Calculations on a Bi-for-S substitution (next to 2 Pb and 4 Sn) in SnPb3S4 in P4/mmm (12.5% Bi) with r²SCAN yield a unit-cell parameter a of 4.241 Å, a lattice parameter c of 12.06 Å, an average of the 6 shortest interatomic distances from the doping site of 3.064 Å and a relative change in mean atomic volume of 3.537 %.